DFT results

crystal & space group & system & theory & result \\
\hline
Y3Sc5N8 & P2/m & - & r2SCAN meta-GGA & a 5.704 Å; b lattice parameter 3.291 Å; lattice parameter c 10.91 Å \\
tetragonal Sc4RuIr3 & I4/mmm, no. 139 & V(Sc)^× center, 32 atoms per supercell & r²SCAN+D3(BJ)-ATM+SOC & density of electronic states g(E) within roughly 0.4 eV on either side of the Fermi level 0.417 states/eV per atom \\
monoclinic BaSbP2 & C2/m, no. 12 & - & DFT (PBEsol) & ΔEf -0.6 eV/atom \\
Sc2Ni3Si & P63/mmc & (10-10) surface, 12.8 Å film & r2SCAN meta-GGA & mean NN distance 2.492 Å; extent of the slab's atomic coordinates along the surface normal 11.61 Å; minimum distance between any two atoms 2.300 Å \\
monoclinic Hf6Fe5Rh & C2/m, no. 12 & - & DFT (PBEsol) & density of electronic states g(E) within roughly 0.4 eV on either side of the Fermi level 0.656 states/eV per atom; spin polarisation near the Fermi level 22.33 %; largest local spin magnetic moment μ_spin 0.335 μ_B \\
rock-salt NbC & Fm-3m & S substituting for C, 1 in 27 & r2SCAN meta-GGA & density of electronic states g(E) within roughly 0.4 eV on either side of the Fermi level 0.361 states/eV per atom \\
CdSeO4 & Pmn21 & - & HSE06@PBE & computed direct gap Eg,dir 4.172 eV \\
Ca2W2N5 & C2/m & (110) surface, 14.0 Å film & DFT (PBEsol) & E_vac − E_VBM 1.9 eV \\